{"compound": "monoclinic ordered In₀.₁₂₅Ga₀.₂₅Al₀.₆₂₅P", "space_group": "Pm", "system": "V_P⁰ (site 6 of 8), 32-atom cell, from the pure elements", "method": "r2SCAN", "defect formation energy [eV]": 4.68}
{"compound": "Cu₂Pt", "system": "(001) film, about 11 Å thick", "method": "r2SCAN+SOC", "calculated band gap [eV]": 0.00}
{"compound": "orthorhombic TaKO₃", "space_group": "Cmmm", "system": "Hᵢ⁰, 30-atom cell, from the pure elements", "method": "r2SCAN", "defect formation energy [eV]": 1.28}
{"compound": "scheelite-type NdAsO₄ (001)", "system": "5.7 Å film", "method": "PBEsol", "net moment [μB/atom]": 0.50}